First-principles data

orthorhombic cadmium orthostannate in Pbam, orthorhombic, Cr-on-Sn substitution, 1-in-4 replacement by DD-r2SCANH → total spin moment m_s of the cell 2 μ_B
monoclinic In2Ga2Al3As7 in Cm, monoclinic, neutral As vacancy (site 2 of 7), periodic cell with 56 atoms by DFT-LDA (remark: doubtful) → total spin moment m_s of the cell 0.422 μ_B, maximum local spin moment 0.042 μ_B
orthorhombic CsK2Br3 in Immm, orthorhombic, neutral Br vacancy (site 2 of 2), periodic cell with 30 atoms by SOGGA11 (remark: doubtful: the moment doesn't fit the electron count, so bands are partly filled on this k-mesh) → total spin moment m_s of the cell 0.748 μ_B, maximum local spin moment 0.010 μ_B
monoclinic Rb3KZn2Ge2 in Pm, monoclinic, Sr-on-Rb substitution (site 3 of 3), 1-in-12 replacement by r2SCAN+rVV10 (remark: doubtful) → total spin moment m_s of the cell 0.254 μ_B, maximum local spin moment 0.015 μ_B
monoclinic ferric arsenate in C2, monoclinic, neutral Fe vacancy, periodic cell with 24 atoms by DFT (PBEsol) → total spin moment m_s of the cell 4 μ_B, maximum local spin moment 3.669 μ_B
chalcopyrite silver aluminium sulfide, neutral Al vacancy, periodic cell with 40 atoms by DFT (PBEsol) (remark: doubtful) → total spin moment m_s of the cell 0.493 μ_B, maximum local spin moment 0.036 μ_B
LiH3NI in P21, Ni substituting for Li, 1 in 12 by rVV10 → total spin moment m_s of the cell 1 μ_B, maximum local spin moment 0.841 μ_B
epsilon-Fe5Al8, Au-on-Al substitution (12-fold site), 1-in-16 replacement by r2SCAN meta-GGA (remark: doubtful) → total spin moment m_s of the cell 17.66 μ_B
triclinic cobalt pyroborate in P-1, triclinic, Cr-on-Co substitution (site 2 of 2), 1-in-8 replacement by N12 → total spin moment m_s of the cell 23 μ_B, maximum local spin moment 2.738 μ_B
tetragonal Cd4OF6 in P42/nmc, tetragonal, S-on-F substitution (site 1 of 2), 1-in-24 replacement by DFT (PBEsol) → total spin moment m_s of the cell 1 μ_B, maximum local spin moment 0.421 μ_B
monoclinic ScGa3Al3N7 in Cm, monoclinic, Zn-on-Al substitution (site 2 of 3), 1-in-9 replacement by r2SCAN+rVV10 → total spin moment m_s of the cell 1 μ_B, maximum local spin moment 0.293 μ_B
In2GaN3 in R3, neutral In vacancy (site 1 of 2), 24-atom cell by r2SCAN-L → total spin moment m_s of the cell 3 μ_B, maximum local spin moment 0.512 μ_B
CuSiO3 in Pmma, Li substituting for Si, 25% Li by optB86b-vdW+U (remark: not the ground state) → total spin moment m_s of the cell 3.03 μ_B, maximum local spin moment 0.606 μ_B
tetragonal zinc aluminum telluride in P-42m, tetragonal, Ni-on-Al substitution, 1-in-8 replacement by vdW-DF-cx (remark: doubtful: the moment doesn't fit the electron count, so bands are partly filled on this k-mesh) → total spin moment m_s of the cell 2.235 μ_B, maximum local spin moment 0.954 μ_B
monoclinic lithium yttrium tungstate in P2/c, monoclinic, neutral Li vacancy, periodic cell with 48 atoms by r2SCAN meta-GGA → total spin moment m_s of the cell 1 μ_B, maximum local spin moment 0.244 μ_B
monoclinic Mg3MoN4 in C2/m, monoclinic, neutral N vacancy (site 2 of 3), periodic cell with 48 atoms by r2SCAN+D3(BJ)-ATM → total spin moment m_s of the cell 1 μ_B
CaFAt, Na-on-Ca substitution in a sheet, 1-in-8 replacement by GAM (remark: doubtful: the moment doesn't fit the electron count, so bands are partly filled on this k-mesh) → total spin moment m_s of the cell 0.573 μ_B, maximum local spin moment 0.096 μ_B
LuGaB2O5N in P1, middle pair by vdW-DF-C09 → total spin moment m_s of the cell 2 μ_B, maximum local spin moment 0.692 μ_B
trigonal TiSi3C4 in P3m1, trigonal, vanadium-on-Ti substitution (site 1 of 2), doped with 25% vanadium by DFT (PBEsol) → total spin moment m_s of the cell 0.997 μ_B, maximum local spin moment 0.514 μ_B
tetragonal Ag2GaBO4 in I-4, tetragonal, Ni-on-Ag substitution (site 2 of 2), doped with 25% nickel by DFT (PBEsol) → total spin moment m_s of the cell 1.042 μ_B, maximum local spin moment 0.987 μ_B
monoclinic Al8PAs5Sb2 in Cm, monoclinic, neutral Sb vacancy (site 1 of 2), periodic cell with 48 atoms by DFT (PBEsol) → total spin moment m_s of the cell 0.995 μ_B, maximum local spin moment 0.074 μ_B
cubic FrRbMnF6 in F-43m, cubic, neutral Fr vacancy, periodic cell with 36 atoms by r2SCAN meta-GGA → total spin moment m_s of the cell 11 μ_B, maximum local spin moment 2.410 μ_B
SiBiTe3, Sn-on-Bi substitution in a sheet, 1-in-6 replacement by DFT (PBEsol) (remark: doubtful) → total spin moment m_s of the cell 0.500 μ_B, maximum local spin moment 0.076 μ_B
monoclinic Ga4Al2P3As3 in Pm, monoclinic, neutral Al on the As site (site 1 of 3), periodic cell with 24 atoms by DD-RSH-CAM (remark: doubtful) → total spin moment m_s of the cell 0.500 μ_B, maximum local spin moment 0.091 μ_B
AgInTe2 in I-42d, Hf substituting for In, 1 in 8 by r2SCAN meta-GGA → total spin moment m_s of the cell 0.926 μ_B, maximum local spin moment 0.393 μ_B
rhombohedral SrHgO2 in R-3m, rhombohedral, Bi-on-Hg substitution, 1-in-7 replacement by WC → total spin moment m_s of the cell 1 μ_B, maximum local spin moment 0.459 μ_B
monoclinic Ba2ZnAsSb in P21/m, monoclinic, Se-on-As substitution, doped with 12.5% selenium by DFT (PBEsol) (remark: doubtful) → total spin moment m_s of the cell 0.477 μ_B, maximum local spin moment 0.013 μ_B
monoclinic Sr2H3B5O11 in C2, monoclinic, neutral H vacancy (2-fold site), periodic cell with 42 atoms by DFT (PBEsol) → total spin moment m_s of the cell 1 μ_B, maximum local spin moment 0.318 μ_B
Cd3Hg2Zn2S7 in R3m, P substituting for S (next to 3 Cd and 1 Hg), 14.3% P by DFT (PBEsol) (remark: doubtful) → total spin moment m_s of the cell 0.102 μ_B, maximum local spin moment 0.050 μ_B
low quartz (silicon dioxide), Li-on-Si substitution, doped with 8.33% lithium by DFT (PBEsol) → total spin moment m_s of the cell 3 μ_B, maximum local spin moment 0.525 μ_B
tetragonal strontium orthostannate in P42/ncm, tetragonal, Cd-on-Sn substitution, 1-in-4 replacement by r2SCAN+D3(BJ)-ATM (remark: doubtful: the moment doesn't fit the electron count, so bands are partly filled on this k-mesh) → total spin moment m_s of the cell 1.875 μ_B, maximum local spin moment 0.320 μ_B
orthorhombic strontium stannate in Imma, orthorhombic, Re-on-Sr substitution, 1-in-8 replacement by DFT (PBEsol) (remark: doubtful: the moment doesn't fit the electron count, so bands are partly filled on this k-mesh) → total spin moment m_s of the cell 3.961 μ_B, maximum local spin moment 2.076 μ_B